We ran r2SCAN on the AsGaIn≡As• defect near the interface of Al₂O₃ on As-ended In₀.₅Ga₀.₅As(001) (0.9 Å deep in In₀.₅Ga₀.₅As, interface 1, top As-terminated In₀.₅Ga₀.₅As(001)/Al₂O₃ interface) (remark: one site in one model; one charge is only metastable; the carrier is trapped on other atoms nearby; the same calculation in HSE06 failed its lab check on Si and SiC) and found that its transition level above valence band of In0.5Ga0.5As (0/-1) is -0.07 eV.